Compound, Space group, System, Theory, Remark, Static dielectric constant, measured
rhombohedral RhRbCs₂F₆, R3̄, applied [112̄0]–[0001] shear of +0.75%, GGA-PBEsol, -, 8.7, -
hexagonal SrBa₂Cl₆, P6̄2m, applied [11̄00]–[0001] shear of +4.5%, r2SCAN meta-GGA, -, 9.7, -
orthorhombic NbAg₃Se₂Te₂, Cmm2, -, r2SCAN meta-GGA, -, 6.5, -
trigonal Th₂N₂Se, P3̄m1, "[11̄00] axis strained by +2%, remaining dimensions unchanged", r2SCAN meta-GGA, -, 22.4, -
tetragonal Cd₃PbSe₄, I4̄2m, -, r2SCAN meta-GGA, -, 10.9, -
orthorhombic MgNa₂KH₅, Immm, -, GGA-PBEsol, -, 9.7, -
tetragonal ordered Al₀.₅In₀.₅N, P4̄m2, uniaxial strain ∥ [100]: +1%, GGA-PBEsol, doubtful, 11.0, -
post-perovskite calcium stannate, -, uniaxial strain ∥ [100]: +2%, GGA-PBEsol, -, 14.2, unstrained CaSnO3 (Pnma): static permittivity 14 (ceramic)
cubic ordered Mg₀.₇₅Hg₀.₂₅S, P4̄3m, +2% (110) biaxial strain, PBEsol+D4, -, 8.8, -
KCdSbCl6, P312, -1% biaxial strain in the (0001) plane, r2SCAN meta-GGA, -, 11.8, -
monoclinic Tl₂LiKO₂, Cm, -, GGA-PBEsol, -, 10.5, -
orthorhombic MgSrBaAs₂, Cmc2₁, -, GGA-PBEsol, doubtful, 16.9, -
monoclinic Al₂Ga₂InN₅, Cm, -, r2SCAN meta-GGA, -, 9.6, -
cubic Rb₂SCl₆, Fm3̄m, uniaxial strain ∥ [111]: +1%, r2SCAN+D4, -, 7.8, -
monoclinic Ta₂GaAlO₈, Cm, -, r2SCAN meta-GGA, -, 12.1, -
triclinic W₂BiCuO₈, P1, "+1% biaxial strain in (001), no Poisson relaxation", r2SCAN meta-GGA, -, 58.7, -
monoclinic zirconium molybdate, C2/c, uniaxial strain ∥ [001]: -0.75%, r2SCAN meta-GGA, -, 13.4, -
trigonal Zn₅Mg₃S₅Se₃, P3m1, -, r2SCAN meta-GGA, -, 8.1, -
NaBiF4, P4/mmm, -, GGA-PBEsol, doubtful: two programs disagree under PBEsol, 21.9, -
monoclinic AlSrSiO₄F, C2/c, -, GGA-PBEsol, -, 9.3, -
triclinic ordered Al₂Te₀.₅S₂.₅, P1, -, r2SCAN meta-GGA, -, 7.8, -
monoclinic TaLaBa₂O₆, C2/m, -, r2SCAN meta-GGA, -, 38.3, "TaLaBa2O6 (phase not stated): static permittivity 37.1 (ceramic, microwave frequency)"
monoclinic CdLiNaI₄, P2/m, -, r2SCAN meta-GGA, -, 9.8, -
VNbO5, P4/nmm, -, PBEsol+U+D3(BJ)-ATM, -, 24.7, -